Computed values

Formula, Space group, Case, Theory, Remark, Result
anatase titanium(IV) oxide, I4₁/amd, "Ni-on-Ti substitution (NiTi), net charge +1, electron spin 1/2, roughly Cs local symmetry", DD-PBE0 on HSE06 geometries, "a lower, rearranged state exists", total net spin on nickel atoms 0.00 electrons; total net spin on oxygen atoms 1.03 electrons; total net spin on titanium atoms -0.03 electrons
cubic yttrium sesquioxide, -, "Ni-on-Y substitution (NiY), charge state -2, total spin 1/2, Y site with CN = 6 (avg. Y–O 2.28 Å), point group ≈ C1", HSE06, -, total net spin on nickel atoms 1.02 electrons; total net spin on oxygen atoms 0.01 electrons; total net spin on yttrium atoms -0.03 electrons
tetragonal strontium titanium trioxide, -, "Ni-on-Ti substitution (NiTi), q = -1, S = 1/2, approximately C1 symmetry", r²SCAN on HSE06 geometries, some of the distortion may be the host's own, total net spin on nickel atoms 0.91 electrons; total net spin on oxygen atoms 0.04 electrons; total net spin on strontium atoms 0.00 electrons; total net spin on titanium atoms 0.05 electrons